Computed values

strontium calcium aluminum oxide SrCaAl4O8 (P21, monoclinic) by G0W0@r2SCAN (with r2SCAN's spin-orbit coupling added) -> calculated least direct gap by G0W0 with spin-orbit coupling 7.42 eV, calculated excess of the least direct gap over the band gap by G0W0 with spin-orbit coupling 0.10 eV
Ca2V2O7 (P-1) by G0W0@r2SCAN -> calculated least direct gap by G0W0 with spin-orbit coupling 5.21 eV, calculated excess of the least direct gap over the band gap by G0W0 with spin-orbit coupling 0.04 eV